gaseous SiF(OH), name: fluoro(hydroxo)silicon by binary-encounter-Bethe (BEB) theory on Hartree-Fock orbitals with an ωB97M-V threshold (remark: this method missed its lab check) → maximum total electron ionization cross section σ_max 5.35 Å²
gaseous GeH3(NCO), name: (isocyanato)germane by binary-encounter-Bethe (BEB) theory on G0W0 levels//ωB97X-D3(BJ) (remark: this method missed its lab check) → maximum total electron ionization cross section σ_max 8.97 Å²
gaseous PI2, name: phosphorus diiodide by binary-encounter-Bethe (BEB) theory on G0W0 levels//ωB97X-D3(BJ) (remark: this method missed its lab check) → maximum total electron ionization cross section σ_max 15.2 Å²
gaseous CoCp(CO)(NCMe), name: (acetonitrile)(carbonyl)(cyclopentadienyl)cobalt by binary-encounter-Bethe (BEB) theory on Hartree-Fock orbitals with an ωB97M-V threshold (remark: not checked against measurements; its ionization threshold is unsure; a ground state's spin is unsure) → maximum total electron ionization cross section σ_max 23.0 Å², electron energy E_max at peak ionization cross section 84 eV